Computed values

Formula, System, Theory, Remark, Energy relative to AbBcBbA BcCaCcB stacking [meV per unit cell], Interlayer spacing between the facing atomic planes [Å]
a parallel bilayer of WGe2N4 in AbBcBbA AbBcBbA stacking, "sites lettered from the bottom, anions in capitals", rev-vdW-DF2, not checked against measurements, 65.24, 3.461